Simulation summary

Formula & System & Method & Remark & Result \\
\hline
amorphous GaZnO_x (Ga/Zn = 1/2) & Zn atom (bonded to 3 O; 3.44 Å from the defect) at an O vacancy (charge 0; the missing O was bonded to 1 Ga and 3 Zn; nearest metals Zn at 1.5 Å, Ga at 1.7 Å, Zn at 2.2 Å, Zn at 2.2 Å and Zn at 3.3 Å) & HSE06 on r²SCAN geometries & such values missed their lab check; a learned potential made the glass & ⁶⁷Zn quadrupole coupling C_Q (eQV_zz/h) 53.1 MHz \\
amorphous multicomponent oxide with In, Ga and Zn cations in a mole ratio of 1:3:6 & Zn atom (bonded to 4 O; 3.62 Å from the defect) at an O vacancy (charge +2; the missing O was bonded to 1 Ga and 3 Zn; nearest metals Zn at 2.0 Å, Zn at 2.5 Å, Zn at 2.8 Å, Zn at 2.8 Å and Ga at 3.0 Å) & r²SCAN & such values missed their lab check; a learned potential made the glass; includes a lasting rearrangement of the glass & ⁶⁷Zn quadrupole coupling C_Q (eQV_zz/h) 15.7 MHz; η (EFG) 0.16 \\
amorphous multicomponent oxide with In, Ga and Zn cations in a mole ratio of 1:2:1 & Zn atom (bonded to 4 O; 3.79 Å from the defect) at an O vacancy holding two H (charge +2; as one H on metal and a hydroxyl; the missing O was bonded to 2 In, 1 Ga and 1 Zn; nearest metals Zn at 2.0 Å, In at 2.2 Å, In at 2.3 Å, Ga at 2.5 Å and In at 3.4 Å) & r²SCAN & such values missed their lab check; a learned potential made the glass & ⁶⁷Zn quadrupole coupling C_Q (eQV_zz/h) 40.6 MHz; η (EFG) 0.63 \\
amorphous GaZnO_x (Ga/Zn = 1/5) & Zn atom (bonded to 4 O at 1.91 to 2.09 Å), defect-free, quenched sample 5 & HSE06 on r²SCAN geometries & such values missed their lab check; a learned potential made the glass & ⁶⁷Zn quadrupole coupling C_Q (eQV_zz/h) -25.5 MHz \\
amorphous GaZnO_x (Ga/Zn = 2/1) & Zn atom (bonded to 4 O; 3.21 Å from the defect) at an O vacancy holding two H (charge +2; as one H on metal and a hydroxyl; the missing O was bonded to 2 Ga and 1 Zn; nearest metals Ga at 1.8 Å, Ga at 1.9 Å, Zn at 3.2 Å, Ga at 3.4 Å and Ga at 3.5 Å) & HSE06 on r²SCAN geometries & such values missed their lab check; a learned potential made the glass; the sign means little, as η is near 1 & ⁶⁷Zn quadrupole coupling C_Q (eQV_zz/h) 12.0 MHz \\
amorphous InZnO_x (In/Zn = 1/2) & Zn atom (neighbours O at 1.99, 2.05, 2.06 and 2.07 Å; H at 1.82 Å; nearest metal Zn at 2.89 Å; 1.82 Å from the defect) at interstitial H (charge -1; as H on metal; nearest metals Zn at 1.8 Å, In at 2.0 Å, Zn at 2.8 Å, Zn at 3.0 Å and In at 3.0 Å) & LAK on r²SCAN geometries & such values missed their lab check; a learned potential made the glass; usually not the lowest form at this charge & ⁶⁷Zn quadrupole coupling C_Q (eQV_zz/h) 11.5 MHz; η (EFG) 0.67 \\
amorphous GaZnO_x (Ga/Zn = 1/1) & Zn atom (bonded to 4 O; 2.86 Å from the defect) at interstitial H (charge +1; as a hydroxyl; nearest metals Zn at 2.2 Å, Zn at 2.5 Å, Ga at 2.7 Å, Zn at 2.7 Å and Ga at 2.8 Å) & LAK on r²SCAN geometries & such values missed their lab check; a learned potential made the glass; includes a lasting rearrangement of the glass & ⁶⁷Zn quadrupole coupling C_Q (eQV_zz/h) 18.7 MHz \\
amorphous multicomponent oxide with In, Ga and Zn cations in a mole ratio of 2:1:3 & Zn atom (bonded to 4 O; 3.80 Å from the defect) at two interstitial H from a split H2 (charge 0; as one H on metal and a hydroxyl; the metals nearest to either H are Zn at 1.7 Å, Zn at 1.8 Å, Zn at 2.2 Å, In at 2.6 Å and In at 2.8 Å) & LAK on r²SCAN geometries & such values missed their lab check; a learned potential made the glass & ⁶⁷Zn quadrupole coupling C_Q (eQV_zz/h) 24.1 MHz \\
amorphous InZnO_x (In/Zn = 1/5) & Zn atom (bonded to 4 O; 2.66 Å from the defect) at an O vacancy holding one H (charge -1; as H on metal; the missing O was bonded to 2 In and 2 Zn; nearest metals Zn at 1.8 Å, In at 2.3 Å, In at 2.4 Å, Zn at 2.7 Å and Zn at 3.6 Å) & r²SCAN & such values missed their lab check; a learned potential made the glass; it may ionize in a larger cell; metals trap two of the electrons, and in HSE06 such forms are almost never as stable as charge +1; the sign means little, as η is near 1 & ⁶⁷Zn quadrupole coupling C_Q (eQV_zz/h) 27.6 MHz; η (EFG) 0.90 \\